Simulation summary

[RPBE//r2SCAN+rVV10] β-Si3N4(0001) with F and NH coverages of 6.0 and 6.0 nm⁻², respectively, etch step (*N)2(*NH)SiF + Cl(g) → (*N)2SiClF + *NH• (Cl• breaking the Si-N back bond (to *NH), from the Si side), 1.50 nm² cell (remark: not checked against measurements; other bonds change too; without the halogen atom's spin-orbit coupling): reaction energy (from the separated reactants to the product) = 3.83 eV
[r2SCAN+rVV10 on rev-vdW-DF2 geometries] pristine ZrN(100), ordered monolayer of the amine C4H11N (R-NH2 → RNH2*, R = butyl), 4.77 molecules per nm², 1 per cell (remark: this kind of calculation missed its lab check; such changes were mostly too negative): change in work function on coating = -1.21 eV
[harmonic transition-state theory on RPBE//rev-vdW-DF2] reaction HCl* + O* → OH* + Cl* on Si-terminated ZrSi2(021) (axes c < a < b): log10 of the forward rate constant in s⁻¹ (200 °C, per site at unit coverages) = 11.8, log10 of the forward rate constant in s⁻¹ (300 °C, per site at unit coverages) = 11.8, log10 of the forward rate constant in s⁻¹ (400 °C, per site at unit coverages) = 11.8, log10 of the backward rate constant in s⁻¹ (300 °C, per site at unit coverages) = 1.3
[r2SCAN+rVV10] W(110) (clean surface), N atom (bonded to 2 C and Ti) of intact adsorbed Ti(NMe2)4, coverage 0.88 per nm² (remark: at best metastable, as a reacted form is lower): shortest bond length N-C = 1.44 Å, longest bond length N-C = 1.45 Å, bond length N-Ti = 1.96 Å, height above the adsorbate-free surface's top heavy atom = 4.5 Å